Calculated properties

| formula | functional | remark | thermochemical threshold E_th(0 K) [eV] |
|---|---|---|---|
| H⁻ production by DEA to gas-phase RhH2Cl with RhHCl as the neutral fragment | ωB97M-V//ωB97X-D3(BJ) | not checked against measurements; a species has a lower, rearranged form | 1.88 |